Compound, Case, Method, Remark, Harmonic wavenumber (intensity-weighted mean) [cm-1], Anharmonic wavenumber (Morse estimate) [cm-1], Harmonic wavenumber with D in place of H [cm-1]
α-cristobalite SiO2(101) with 4.9 single silanols per nm², "band of the symmetric C-H stretch of CH3 bonded to Si (3 modes per cell) at the reacting site before the step O-SiMe3* + ZrCp(NMe2)3 → O-Zr(C5H5)(NMe2)2* + SiMe3(NMe2) (earlier: SiMe3(NMe2) binds at O-H and loses NMe2 as HNMe2), 1.6 nm² cell", r2SCAN+rVV10, such values missed their lab check in r2SCAN+rVV10, 3008, 2882, 2162